Computed values

Within DFT-r2SCAN, TiV2Ir (110) (Ama2, #40) (t_film = 7.8 Å) is found to have an electronic DOS in a window of about ±0.2 eV centered on the Fermi energy of 1.163 states/eV per atom. Nb2W2Mo (010) (Fmm2, #42) (t_film = 9.0 Å) was studied in rev-vdW-DF2, where its electronic DOS in a window of about ±0.2 eV centered on the Fermi energy equals 0.810 states/eV per atom. W2TiVO8 (010) (Imm2, #44) (t_film = 10.1 Å) was studied in DFT-HSE06, where its electronic DOS in a window of about ±0.2 eV centered on the Fermi energy equals 0.085 states/eV per atom, its spin polarization ratio near the Fermi energy equals 26.96 % and its maximum site-projected spin moment equals 1.608 Bohr magnetons. Fe2Pd6Cu (001) (Fmmm, #69) (t_film = 11.6 Å) was studied in DFT-HSE06, where its electronic DOS in a window of about ±0.2 eV centered on the Fermi energy equals 0.303 states/eV per atom, its spin polarization ratio near the Fermi energy equals -39.02 % and its maximum site-projected spin moment equals 3.866 Bohr magnetons. Ti3NbFe2 (110) (P4/mmm, #123) (t_film = 10.4 Å) was studied in DFT-r2SCAN, where its electronic DOS in a window of about ±0.2 eV centered on the Fermi energy equals 0.732 states/eV per atom. TiTa2Se4 (010) (C2/m, #12) (t_film = 8.5 Å) was studied in DFT-r2SCAN, where its electronic DOS in a window of about ±0.2 eV centered on the Fermi energy equals 0.384 states/eV per atom, its spin polarization ratio near the Fermi energy equals 52.50 % and its maximum site-projected spin moment equals 1.206 Bohr magnetons. Pd4AgSn (100) (C2/m, #12) (t_film = 4.2 Å) was studied in DFT-HSE06 (remark: doubtful), where its electronic DOS in a window of about ±0.2 eV centered on the Fermi energy equals 0.535 states/eV per atom. SrAuGa2Sn (100) (Imm2, #44) (t_film = 8.7 Å) was studied in PBEsol+D3(BJ) (remark: doubtful), where its electronic DOS in a window of about ±0.2 eV centered on the Fermi energy equals 0.540 states/eV per atom. NdRhSi3 (100) (I4mm, #107) (t_film = 4.2 Å) was studied in mBEEF, where its electronic DOS in a window of about ±0.2 eV centered on the Fermi energy equals 0.867 states/eV per atom, its spin polarization ratio near the Fermi energy equals 63.55 % and its maximum site-projected spin moment equals 3.147 Bohr magnetons. Within DFT-HSE06, the (11-20) surface of Mg2NiSi (P63/mmc) (10.2 Å film) (remark: doubtful) is found to have an electronic DOS in a window of about ±0.2 eV centered on the Fermi energy of 0.202 states/eV per atom. Within DFT-PBEsol, Ti6MoCu (I4/mmm, #139) is found to have an electronic DOS in a window of about ±0.2 eV centered on the Fermi energy of 1.198 states/eV per atom, a polycrystalline shear modulus in the Voigt-Reuss-Hill approximation of 51.61 GPa, a Young's modulus (Voigt–Reuss–Hill average) of 137.3 GPa, an elastic stiffness constant C11 of 197.5 GPa, an elastic stiffness constant C12 of 101.0 GPa and an elastic stiffness constant C13 of 112.2 GPa. Within vdW-DF2, a (010)-oriented slab of TaMoSi (t_film ≈ 12 Å, surface ∥ parent {100}_tet) is found to have an electronic DOS in a window of about ±0.2 eV centered on the Fermi energy of 0.825 states/eV per atom.